As3S2TeY6 [C2/m], neutral Te(As) center (site 1 of 2), 36-atom supercell, referenced to the pure elements by r²SCAN+SOC (remark: doubtful: it includes the strain energy of another functional's geometry) → E_form 1.3 eV
intermetallic Mg5Zn [P4/mmm], (110) surface plane, d_slab = 11.2 Å by DFT-PBEsol → density of electronic states g(E) within roughly 0.2 eV on either side of the Fermi level 0.517 states/eV per atom